Calculated properties

At the PBEsol, with HSE06's band energies level, ScTeI in Pmmn (carriers: electrons) shows an electron mobility μ_e along the most favorable axis, from full electron–phonon matrix elements of 33 cm²/Vs, an electron mobility weighted by the density-of-states effective mass to the power 3/2 of 43 cm²/Vs, an electron momentum relaxation time of 11 fs, an abs(S) at n_e = 10¹⁸ cm⁻³ (same model) of 510 uV/K, an acoustic-phonon resistivity share ρ_ac/ρ for electrons (nearest 5%) of 5 % and a HSE06 electron DOS effective mass of 1.46 m0.
According to PBEsol, with HSE06's band energies, gallium(III) arsenide (carriers: both) has an electron mobility μ_e along the most favorable axis, from full electron–phonon matrix elements of 15000 cm²/Vs, an electron mobility weighted by the density-of-states effective mass to the power 3/2 of 220 cm²/Vs, an electron momentum relaxation time of 550 fs, an abs(S) at n_e = 10¹⁸ cm⁻³ (same model) of 120 uV/K, an acoustic-phonon resistivity share ρ_ac/ρ for electrons (nearest 5%) of 15 % and a HSE06 electron DOS effective mass of 0.06 m0.
At the PBEsol, with HSE06's band energies level, GaIrTaLi in F4̄3m (carriers: electrons) shows an electron mobility μ_e along the most favorable axis, from full electron–phonon matrix elements of 310 cm²/Vs, an electron mobility weighted by the density-of-states effective mass to the power 3/2 of 270 cm²/Vs, an electron momentum relaxation time of 78 fs, an abs(S) at n_e = 10¹⁸ cm⁻³ (same model) of 440 uV/K, an acoustic-phonon resistivity share ρ_ac/ρ for electrons (nearest 5%) of 0.00 % and a HSE06 electron DOS effective mass of 0.90 m0.
According to PBEsol, with HSE06's band energies, ordered AlAs₀.₂P₀.₈ in I4̄ (carriers: electrons) has an electron mobility μ_e along the most favorable axis, from full electron–phonon matrix elements of 610 cm²/Vs, a μ_e ⊥ c (tetragonal, trigonal or hexagonal) of 600 cm²/Vs, a mobility of electrons along the unique axis c of a uniaxial crystal of 610 cm²/Vs, an electron mobility weighted by the density-of-states effective mass to the power 3/2 of 380 cm²/Vs, an electron momentum relaxation time of 110 fs and an abs(S) at n_e = 10¹⁸ cm⁻³ (same model) of 400 uV/K.